HSE predicts that interstitial O near the interface of amorphous SiO2 on amorphous InGaZnO4 (5.1 Å into the amorphous InGaZnO4 from interface 1, bonded to 1 O at charge +2, bonded to 1 Ga + 1 In + 1 Zn at charge 0) (remark: one site in one model; its depth differs with its charge; this method missed its lab check) has an isotropic HFCC (17O) of the atom with the largest spin population, charge state +1 of -46.7 MHz.

HSE predicts that an Si₂=O• centre in place of the Si₂=N• dangling bond near the interface of Si3N4 on the polar faces of GaN (2.5 Å into amorphous Si3N4 from interface 2 (N face, (000-1), of GaN)) (remark: one site in one model; this method missed its lab check) has an isotropic HFCC (17O) of the atom with the largest spin population, charge state +1 of -65.5 MHz.

HSE gives substitutional zinc (Zn_Al) near the interface in an amorphous Al2O3-on-InGaZnO4 stack, both layers amorphous (distance to interface 1 = 0.9 Å, in a-Al2O3, O coordination number 4) (remark: one site in one model; this method missed its lab check) an isotropic HFCC (17O) of the atom with the largest spin population, charge state 0 of -92.7 MHz.

HSE gives interstitial O near the interface of amorphous Al2O3 on β-Ga2O3(-201) (4.2 Å into the β-Ga2O3 from interface 1, bonded to 2 O at charge +2, bonded to 3 Ga at charge -2) (remark: one site in one model; its depth differs with its charge; this method missed its lab check) an isotropic HFCC (17O) of the atom with the largest spin population, charge state +1 of -50.9 MHz.